Computed values

crystal	space group	system	theory	remark	result
180° wall with an (010) wall plane in the polar o-phase (Pca2_1) of HfO2	-	with the tetragonal pattern kept and the polar layers shifted by half a cell, strained across the polar axis by 0% along a and -1.5% along b	r2SCAN meta-GGA	not checked against measurements	domain wall energy density 418.6 mJ/m²; energy barrier for collective wall migration by one step (O remains in its cation tetrahedron) 58.4 mJ/m²; change of P across the DW, with O remaining inside its cation tetrahedron 109.1 μC/cm²
elemental rhodium (Rh)	Fm-3m	Ni diffusing by the vacancy mechanism, on Rh's site, paired with a vacancy of Rh	optB86b-vdW on r2SCAN geometries	the same calculation in r2SCAN missed its lab check on differences between solutes	Ea for diffusion, equilibrium cv 3.63 eV; Q at fixed vacancy concentration 1.59 eV
alpha-zirconium monosilicide	Pnma	r2SCAN structure, axes b < c < a	r2SCAN + SOC + Boltzmann transport with a constant relaxation time	the same calculation in r2SCAN missed its lab check on Hall coefficients for a constant mean free path; a component's sign depends on the scattering that is assumed	weak-field ordinary Hall coefficient at 295 K with the magnetic field along the a axis -16.0 ×10⁻¹⁰ m³/C; weak-field ordinary Hall coefficient at 295 K with the magnetic field along the b axis -28.6 ×10⁻¹⁰ m³/C; low-field ordinary Hall coefficient RH at 295 K for B ∥ c -9.10 ×10⁻¹⁰ m³/C; ordinary RH at 295 K (low-field limit, directional average, negative if electron-like) -17.9 ×10⁻¹⁰ m³/C
3C-carborundum	F-43m	(O_{C}–Vac_{Si}) defect complex, 3C polytype, charge +1, spin 3/2, about C3v symmetry, nucleus: Si with 4 C at 1.84 to 1.89 Å, 1.84 Å from the atom with the most spin, mean of 6 alike	HSE06 hybrid DFT	a state with opposed spins is lower; not HSE06's ground state; the isotropic part lacks core polarization	smallest-magnitude principal value of the ²⁹Si hyperfine tensor 10.7 MHz; ²⁹Si hyperfine parameter A2 (principal values ordered by magnitude) 10.9 MHz; ²⁹Si HF tensor principal value Aii (largest in magnitude) 11.4 MHz
reaction IrCp(CO)2* → IrCp(CO)* + CO* on Al/Ir-terminated IrAl(110)	-	-	rev-vdW-DF2	this method missed its lab check	energy barrier for the surface reaction from the adsorbed initial state 0.27 eV; ETS − E(gas-phase reactant) -2.60 eV
dissociation of SiClI* into SiI* and Cl* on the Si-terminated TiSi(210) surface (lattice parameters b < c < a)	-	-	harmonic transition-state theory on r2SCAN+rVV10//rev-vdW-DF2	the same calculation in rev-vdW-DF2 missed its lab check on barriers	base-10 logarithm of the forward reaction rate constant in s⁻¹ at 200 °C 10.1; base-10 logarithm of the forward reaction rate constant in s⁻¹ at 300 °C 10.6; base-10 logarithm of the forward reaction rate constant in s⁻¹ at 400 °C 10.9; log10 of the reverse rate constant in s⁻¹ at 300 °C, per site at unit coverages 10.7
dissociation of adsorbed I2 into 2 I adatoms on the Si-terminated NiSi2(111) surface	-	-	RPBE//rev-vdW-DF2	no saddle was found on the path; the top lies below the separated reactants or products	ΔE_max of the proposed path vs. adsorbed reactant -0.11 eV; top of the proposed energy profile, with the gas-phase reactant as the zero of energy -0.55 eV
the third transition state in the aqueous cleavage of the Si-N bond of SiF3-N(SiH3)2 (a cluster model of silicon nitride) by HO2⁻ (keeping its O-O bond)	-	3 further explicit waters, etchant at 1 mol/L, associative path; at this point: 4 H transfers	B3LYP-D4/C-PCM	-	Si–N_LG distance (LG: leaving group) 1.896 Å; modulus of the imaginary frequency ωi 522 cm-1
amorphous InGaZnO4 film surface with an areal OH density of 6.9/nm²	-	reaction HfCl4 → HfCl4* (between the inhibitors) at a full inhibitor layer of (dimethylamino)trimethylsilane (bound by SiMe3(NMe2) + H* → SiC3H9* + C2H7N; 3.4 per nm²), less one molecule per cell,, 1.16 nm² cell	r2SCAN+rVV10	not checked against measurements; one patch of a glass that a learned potential made; the slab has a lower form	reaction energy before product desorption, relative to the separated reactants -2.24 eV
cubic boron monophosphide	-	S_{P} defect, charge +1, no free-carrier scattering, 1e20 defects/cm³	HSE06 (partly with r2SCAN force constants) + T-matrix and Boltzmann transport	the same calculation in r2SCAN missed its lab check on dopants that give free carriers	κph at room temperature for a 20 nm phonon-boundary scattering length 34.7 W/(m·K); κph at room temperature for a 100 nm phonon-boundary scattering length 108 W/(m·K); κph at room temperature for a 1000 nm phonon-boundary scattering length 290 W/(m·K)
amorphous Ta2O5 film surface with an areal OH density of 4.7/nm²	-	reaction O-[C5H13O2Si]* + Ru(EtCp)2 → O-Ru(EtCp)* + [C5H13O2Si]EtCp (Ru(EtCp)2 = bis(ethylcyclopentadienyl)ruthenium) at a full inhibitor layer of trimethoxy(propyl)silane (bound by Si(nPr)(OMe)3 + H* → SiC5H13O2* + CH4O; 1.6 per nm²), 1.27 nm² cell, gas at 10 Pa	transition-state theory on rev-vdW-DF2//r2SCAN+rVV10	not checked against measurements; a higher saddle may lie on the way; from a constrained structure, not a true saddle; one patch of a glass that a learned potential made; the products lie above the transition state; the slab has a lower form; with estimated vibrations	log10 of the first-order rate constant for reaction of the adsorbed species, in s⁻¹, at 250 °C -28.5
clean NiAl(110) surface	-	surface Al atom (bonded to 6 Ni and 4 Al, and to S of the adsorbate; level with the adsorbate-free surface's top heavy atom; one of 2 alike) beside adsorbed atomic S, coverage 1.08 per nm²	PBEsol ΔSCF on r2SCAN+rVV10 geometries	its lab check passed, but had no case like this	Al 2p3/2 relative binding energy (substrate line set to zero) 0.35 eV
clean (0001) surface of cobalt	-	O atom (bonded to 3 Co of the surface) of the adsorbed product of the step MoO2Cl2 → MoOCl2* + O*, coverage 1.19 per nm²	PBEsol ΔSCF on r2SCAN+rVV10 geometries	not checked against measurements; the product may have lower forms	O 1s core-level shift (CLS) from O bound to Mo in gas-phase MoO2Cl2 after conversion to the vacuum scale by adding the adsorbate-free surface's work function -3.64 eV
bare Si0.5Ge0.5(100), with buckled dimers (p(2×2))	-	reaction Si2H6 → SiH2(SiH3)* + H*, 1.22 nm² cell	rev-vdW-DF2//r2SCAN+rVV10	not checked against measurements; one random arrangement of the alloy	reaction energy before product desorption, relative to the separated reactants -1.55 eV
B at the Σ7(321)[-111] symmetric tilt GB in bcc W	-	interstitial, 5.32 solute atoms per nm²	PBEsol + SOC + Landauer transport	the same calculation in r2SCAN missed its lab check on pure metals' clean boundaries; the solute changed the boundary's structure; may not be converged	solute-induced increase in specific grain boundary resistance 0.43 fΩ m²; specific resistance 1.71 fΩ m²; mean electron reflection probability 57.1 %; conductance per area from the Landauer formula 0.3332 ×10¹⁵ S/m²
Mo((CH3)3CN)2(N(CH3)2)2 adsorbed on Mo(110) precovered with 3.4 C2H5 per nm²	-	1.75 nm² cell	rev-vdW-DF2	the layer rearranges into a higher form than its reference, and a lower one may exist	net QTAIM charge on the adsorbate -1.64 e; adsorbate-induced work function change -0.26 eV; highest adsorbate normal-mode frequency (harmonic approximation) 3139 cm-1